* Zn4As7P (P1): DFT (r2SCAN) electron effective mass 0.48 m_0
* UCuGe (P-6m2): LDA+SOC total magnetic moment per atom 0.53 μB per atom
* zirconium tantalum tungsten carbide (ZrTa2WC4), (11-20) film, film thickness ~8 Å: DFT (PBEsol) electron work function 3.96 eV
* Cd4ZnS4Te (#160), (11-20) facet, 6.2 Å thick: hybrid DFT (HSE06) average distance from each atom to its closest neighbor 2.463 Å, distance between the top and bottom atomic planes of the slab 5.190 Å, shortest interatomic distance 2.264 Å
* TaRhAl2 (P4/mmm), (110) surface, 12.4 Å film: SOGGA electron work function 4.47 eV
* Y4SiSe3 (#139), (100) facet, 14.3 Å thick: hybrid DFT (HSE06) (remark: doubtful: it includes the strain energy of another functional's geometry) surface energy 0.64 J m-2
* Ga5As4Sb (I-4), Pb substituting for Ga (next to 4 As), 1 in 20: PET-MAD-S 1.6 (machine-learned potential) ΔE_sub 1.49 eV
* 1T-TiTe2 (#164): r2SCAN+D3(BJ)+SOC electronic density of states near the Fermi level (within about 0.4 eV) 0.484 states/eV per atom
* AcBr2I (Cmcm), (100) surface, 9.6 Å film: HISS calculated band gap 4.26 eV
* MgZn3S2TeSe (#6): DFT (PBEsol) (remark: doubtful) total (electronic + ionic) dielectric constant 9.8
* niobium cobalt phosphide (Nb4CoP) (#124), As(P) defect, 1 in every 4 substituted: AM05 electronic density of states near the Fermi level (within about 0.4 eV) 0.881 states/eV per atom
* α-cristobalite GeO2 (P41212), (100) surface, 5.0 Å film: PBEsol+D3(BJ) CBM depth below vacuum 4.43 eV
* double perovskite Sr2GdRuO6, Sr(Gd)^× defect, 40-atom supercell, elemental reference states: DFT (r2SCAN) (remark: not the ground state) defect formation energy 3.62 eV
* AgBi3O4Br2 (Amm2): DFT (PBEsol) lowest optical-branch frequency at the BZ center (negative for an imaginary mode) 45.11 cm-1
* CdO (I4/mcm), (101) surface, 8.0 Å film: DFT (LDA) CBM depth below vacuum 5.15 eV
* lutetium yttrium oxide (LuYO4) (#8), (010) facet, 7.3 Å thick: DFT (r2SCAN) CBM depth below vacuum 1.25 eV
* CuAlSSe (#9), (010) facet, 11.5 Å thick: DFT (PBEsol) CBM depth below vacuum 4.01 eV
* yttrium vanadium germanide (YVGe) (#129): DFT (PBEsol) (remark: doubtful) electronic density of states near the Fermi level (within about 0.4 eV) 0.805 states/eV per atom
* scandium hafnium palladium germanide (Sc2HfPd3Ge3) (#38), (010) facet, 11.6 Å thick: r2SCAN+D3(BJ) electronic density of states near the Fermi level (within about 0.2 eV) 0.442 states/eV per atom
* Fe-Co-Pd compound Fe5Co3Pd2 (#123), (101) facet, 10.8 Å thick: hybrid DFT (HSE06) calculated band gap 0.00 eV
* Au-Ag-Ga-Sn compound Au4Ag4GaSn (#5): v2-sregTM electronic density of states near the Fermi level (within about 0.4 eV) 0.280 states/eV per atom
* α-AgGaO2 (#166), In(Ag) defect, 1 in every 13 substituted: r2SCAN+D3(BJ) calculated widest band gap in the vicinity of the Fermi level 1.150 eV, calculated electronic gap between occupied and empty levels 1.150 eV [experiment: undoped AgGaO2 (α, R-3m): band gap 2.4 eV]
* Pd-Al compound PdAl3 (#11): hybrid DFT (HSE06) electronic density of states near the Fermi level (within about 0.4 eV) 0.212 states/eV per atom
* hafnium tantalum niobium carbide (Hf3Ta4NbC8) (#8), V(Ta)^× defect (site 4 of 4), 48-atom supercell, elemental reference states: MACE-MPA-0 (machine-learned potential) defect formation energy 4.32 eV
* L12 Ag3Au (Pm-3m): DFT (r2SCAN) lattice parameter along the a axis 4.110 Å, ρ 12.46 g/cm³, average distance from each atom to its closest neighbor 2.906 Å, avg. distance from Au to its 12 NNs 2.906 Å
* ytterbium nickel germanide (YbNi2Ge2) (#139), (100) facet, 6.0 Å thick: rev-vdW-DF2 (remark: doubtful) electronic density of states near the Fermi level (within about 0.2 eV) 0.613 states/eV per atom
* titanium copper antimonide (TiCu2Sb) (#123), Ge(Sb) defect, 1 in every 8 substituted: hybrid DFT (HSE06) ΔE_sub -0.22 eV
* TiSn3S2Se6 (#8): HSE06+D3 lattice parameter along the a axis 14.21 Å, b-axis lattice constant 3.710 Å, c 12.93 Å, ρ 5.211 g/cm³, average distance from each atom to its closest neighbor 2.593 Å, interaxial angle β in the conventional cell 118.3 degrees
* strontium copper arsenide (Sr2Cu6As5) (#139), (101) facet, 12.4 Å thick: r2SCAN+rVV10+SOC calculated band gap 0.00 eV
* indium gallium aluminum nitride (In3GaAl3N7) (#160), C(N) defect (site 3 of 7), 1 in every 21 substituted: DFT (LDA) (remark: doubtful) net spin magnetic moment per cell 0.202 μB, maximum spin magnetic moment on a single atom 0.023 μB
* Au-Cu compound Au7Cu2 (#189), Li(Au) defect (12-fold site), 1 in every 21 substituted: DFT (r2SCAN) (remark: doubtful) electronic density of states near the Fermi level (within about 0.4 eV) 0.285 states/eV per atom
* B4PAsSb2 (#160): PET-MAD-S 1.6 (machine-learned potential) (remark: without LO-TO splitting) highest Γ-point phonon frequency 773 cm-1